HSE06 on r²SCAN geometries gives a Zn atom (neighbours O at 1.95, 2.01, 2.06, 2.09 and 2.13 Å; nearest metal Ga at 2.97 Å; 4.4 Å from the defect) at interstitial H (charge 0; as H on metal; nearest metals Zn at 1.7 Å, Ga at 2.1 Å, Zn at 2.8 Å, Ga at 3.2 Å and In at 3.4 Å) in non-crystalline InGaZnO4 formed by cooling at 3 kelvin per picosecond (remark: a learned potential made the glass; this form is never the stable one in HSE06) a s-orbital spin population in the atom's PAW sphere of 0.000 electrons, a p component of the local spin magnetization in the PAW sphere of 0.001 electrons and a d-projected spin population within the atomic PAW sphere of 0.003 electrons.